DFT results

DFT-r2SCAN gives InAuGe2O6 (R3, no. 146) a formation energy of -1.20 eV/atom.
DFT (LDA) predicts that B2CTe (I-42d, no. 122) (remark: without LO-TO splitting) has a highest zone-center phonon frequency of 901 cm-1.
SevenNet-0+D3(BJ) (machine-learned potential) gives PbSbO2Br (P21/m, no. 11) a highest zone-centre vibration of the computed cell of 531.0 cm⁻¹.
rev-vdW-DF2 gives intermetallic AuAg (P-6m2, no. 187) a volume of 21.6 Å³/atom.
optB86b-vdW predicts that HfSnS3Te (P3m1) has a computed band gap of 0.00 eV.
rVV10 predicts that TeP2O6F2 (P-3, no. 147) has a mean electron effective mass of 1.11 m_e.
PBEsol on HSE06 bands + SOC gives ZnSiN2 (R3m, no. 160) (at 15 GPa) (remark: doubtful) a hole mobility at 300 K (mean over directions) of 60.09 cm²/(V s), a hole mobility at 300 K (in the basal plane) of 82.43 cm²/(V s) and a hole mobility at 300 K (along c) of 15.40 cm²/(V s).
Experiment gives unstrained Pb3O4 (red lead, P42/mbc) a band gap of 2.25 eV. DFT (LDA) predicts that Pb3O4 (Pbam) (+3% uniaxial strain along [010]) has a computed band gap of 0.96 eV.
DFT-r2SCAN predicts that ordered BeCd0.5Zn0.5Se2 (P3m1, no. 156) has a lowest optical phonon at the zone centre (negative if imaginary) of 34.38 cm⁻¹, a mean electronic relative permittivity of 6.018 and a long-wavelength refractive index (mean over directions) of 2.453.
sX-LDA predicts that barium copper oxide (BaCu3O4) (Cmmm, no. 65) (+1.5% uniaxial strain along [001]) (remark: doubtful) has a computed band gap of 2.99 eV.
Experiment gives Au2Mn (tetragonal, I4/mmm) a saturation moment per atom of 1.13 μB (in a saturating field, field-induced ferromagnetic state, fields up to 300 kOe, pulsed-field magnetization). r2SCAN+rVV10 gives intermetallic Au2Mn (C2/m, no. 12) a net magnetic moment of 1.38 μB/atom.
DFT-r2SCAN gives ordered In0.75Ga0.25P (Amm2, no. 38) a density of 4.588 g/cm³, a mean distance to the nearest neighbour of 2.462 Å, a lattice constant a of 4.095 Å, a lattice constant b of 8.197 Å, a lattice constant c of 11.60 Å and a mean distance from the P site to its 4 nearest neighbours of 2.511 Å.